1. AlN, (Ti(Al) + Sc(Al)) complex, charge -1, spin 1, about Cs symmetry, nucleus: Al with 4 N at 1.81 to 1.91 Å, 3.18 Å from the atom with the most spin, mean of 2 alike: HSE06 hybrid DFT ²⁷Al nuclear quadrupole coupling constant (NQCC) -4.01 MHz, quadrupolar asymmetry parameter η_Q 0.55, atomic spin population (Voronoi partitioning) 0.009 electrons, s-projected spin magnetization within the atom's PAW sphere 0.002 electrons, spin-up minus spin-down p occupation in the atom's PAW sphere 0.003 electrons, d-orbital spin population in the atom's PAW sphere 0.001 electrons